First-principles data

Formula  Symmetry  measured  Theory  Remark  Result
Rb2Te3O7  P-1  -  hybrid DFT (HSE06)  -  calculated minimum direct energy gap 4.42 eV
YAlO3  Pnma  density = 5.37 g/cm³ (perovskite, single crystal)  PBE0  -  calculated minimum direct energy gap 8.22 eV; density ρ 5.37 g/cc; energy above the lowest-energy combination of other phases 6 meV atom⁻¹
SmTmO₃  Pnma, #62  -  hybrid DFT (HSE06)  4f levels left out  calculated minimum direct energy gap 6.40 eV; calculated Eg (with SOC) 6.37 eV
SiTeS  C2/m, #12  -  hybrid DFT (HSE06)  -  calculated minimum direct energy gap 2.32 eV; calculated Eg (with SOC) 1.88 eV
ordered Ba₀.₂₅Sr₀.₇₅O  Pm3̄m, #221  -  hybrid DFT (HSE06)  -  calculated minimum direct energy gap 3.93 eV; calculated Eg (with SOC) 3.81 eV
FeAl₃ (iron trialuminide)  P4₂/mnm, #136  -  hybrid DFT (HSE06)  -  calculated minimum direct energy gap 1.39 eV
wollastonite (calcium metasilicate)  P1̄, #2  density = 2.8 g/cm³ (wollastonite)  r2SCANh  -  calculated minimum direct energy gap 6.62 eV; density ρ 2.93 g/cc; energy above the lowest-energy combination of other phases -28 meV atom⁻¹
LiLa3MnO7  P21/m  -  hybrid DFT (HSE06)  -  calculated minimum direct energy gap 4.33 eV